When the (112) face of monoclinic AlCdAgTe3 (space group Cm) is calculated with r2SCAN meta-GGA, the surface energy per unit area is 0.30 J/m².
When monoclinic TaTiSbO6 (space group Cc) is calculated with HSE06 hybrid DFT, the calculated E_gap is 3.74 eV.
When triclinic Pd4Ge (space group P-1) is calculated with r2SCAN meta-GGA, the H adsorption energy (r2SCAN) is -0.54 eV and the atomic hydrogen adsorption energy minus CO adsorption energy from the r²SCAN meta-GGA is 1.16 eV.
When ZnSnAsP (space group I212121) is calculated with r2SCAN meta-GGA, the theoretical density is 5.04 g/cc, the E_hull (compound itself excluded from the hull) is 5 meV atom⁻¹ and the E_coh per atom is 3.01 eV atom⁻¹.
We ran G0W0 with spin-orbit coupling on monoclinic Ti2Al2BaO8 (space group C2/c) and found that its calculated E_gap is 7.46 eV.
When the (105) face of tetragonal In2HgTe4 (space group I-42m) is calculated with r2SCAN+rVV10 (remark: may be polar), the surface energy per unit area is 0.43 J/m².
We ran r2SCAN meta-GGA on a dilute Ru impurity in hexagonal Zr2GeN (space group P6_3/mmc) and found that its solution energy of Ru is 0.35 eV, its enthalpy of solution of Ru at saturation is 1.17 eV and its Ru solute misfit volume ΔV is -0.1 Å3.
We ran r2SCAN meta-GGA on the (121) face of monoclinic Ga2BaAs2 (space group P2_1/c) and found that its ionization potential is 3.87 eV.
When Li2HgSiO4 (space group Pmn21) is calculated with r2SCAN+rVV10, the bulk modulus K is 93 GPa.
We ran r2SCAN meta-GGA on the (131) face of monoclinic ScRa5O6 (space group C2/m) (remark: perhaps lowered by a distortion) and found that its surface energy per unit area is 0.18 J/m².
When antiperovskite AlSc3C (space group Pm-3m) is calculated with DFT (PBEsol), the elastic shear modulus is 88 GPa and the modulus of elasticity in tension is 207 GPa.
We ran r2SCAN meta-GGA on Hf4CoBi2 (space group I4/mcm) and found that its bulk modulus K is 91 GPa.
When the (01-15) face of rhombohedral Y4As3 (space group R-3m) is calculated with r2SCAN+rVV10, the surface energy per unit area is 1.00 J/m².
When monoclinic Al15CoCu8O32 (space group C2/m) is calculated with r2SCAN+U, the magnetic moment is 0.00 μB/atom.
We ran the study of adsorption in HSE06+D4 (starting from r2SCAN's structures) on the (10-10) face of hexagonal AlTi2N (space group P6_3/mmc) and found that its H adsorption energy (HSE06+D4) is -0.95 eV.
We ran HSE06 hybrid DFT on Na4Ge2Te5 (space group P-1) and found that its calculated E_gap is 1.79 eV.
We ran r2SCAN+rVV10 on the (100) face of A15 Ta3Sb and found that its work function φ is 3.93 eV.
We ran r2SCAN meta-GGA on trigonal Sc2YN3 (space group P-3m1) and found that its formation energy per atom is -2.05 eV atom⁻¹.
We ran r2SCAN meta-GGA on rhombohedral Ga3Li2SbO8 (space group R-3m) and found that its magnetic moment is 0.00 μB/atom.
When the (110) face of tetragonal Al2CuMn (space group P4/mmm) is calculated with r2SCAN meta-GGA, the work function φ is 4.54 eV.
We ran r2SCAN meta-GGA on the (010) face of orthorhombic Sn7Ti3O20 (space group Cmmm) and found that its ionization potential is 7.60 eV.
When rhombohedral Ga2HgSe2 (space group R-3m) is calculated with DD-RSH-CAM with spin-orbit coupling, the calculated E_gap is 2.06 eV.
When cubic IrBiSe (space group P2_13) (temperature: 300) is calculated with r2SCAN meta-GGA, the κL along c at 300 K (r2SCAN-BTE) is 11.82 W m-1 K-1.
We ran the study of adsorption in HSE06+D4 (starting from r2SCAN's structures) on the (0001) surface of Ru2Pt (space group R-3m) and found that its ΔE_ads(CO) at the HSE06-D4 level is -1.652 eV.